TiIr6Rh (Fm-3m, cubic), Au at the Rh position (Au(Rh)), 1 out of 4 / PBEsol+DMFT / largest persistent d-electron local moment in the paramagnet: 0.097 Bohr magnetons / instantaneous d-shell moment (maximum over sites): 1.563 Bohr magnetons
Ta2Nb2VN5 (P-6m2, hexagonal) / PBEsol+DMFT / largest persistent d-electron local moment in the paramagnet: 0.068 Bohr magnetons / instantaneous d-shell moment (maximum over sites): 1.688 Bohr magnetons
RbCuF3 (P4/mbm) / PBEsol+DMFT / largest persistent d-electron local moment in the paramagnet: 0.959 Bohr magnetons / instantaneous d-shell moment (maximum over sites): 0.982 Bohr magnetons
Fe4Co3 (100) (I4/mmm, tetragonal), t_film = 4.2 Å / PBEsol+DMFT / largest persistent d-electron local moment in the paramagnet: 2.800 Bohr magnetons / instantaneous d-shell moment (maximum over sites): 2.920 Bohr magnetons
HfVBr6 (P-31m, trigonal) / PBEsol+DMFT / largest persistent d-electron local moment in the paramagnet: 2.937 Bohr magnetons / instantaneous d-shell moment (maximum over sites): 3.061 Bohr magnetons
NiNb2S4Se2 (C2/m, monoclinic) / PBEsol+DMFT / largest persistent d-electron local moment in the paramagnet: 0.074 Bohr magnetons / instantaneous d-shell moment (maximum over sites): 1.656 Bohr magnetons / mass enhancement m*/m: 1.090
Co3NiO8 (R-3m, rhombohedral) / PBEsol+DMFT / largest persistent d-electron local moment in the paramagnet: 0.677 Bohr magnetons / instantaneous d-shell moment (maximum over sites): 1.558 Bohr magnetons / mass enhancement m*/m: 1.867
Hf2Ru6C (Fm-3m) / PBEsol+DMFT / largest persistent d-electron local moment in the paramagnet: 0.096 Bohr magnetons / instantaneous d-shell moment (maximum over sites): 1.521 Bohr magnetons / mass enhancement m*/m: 1.153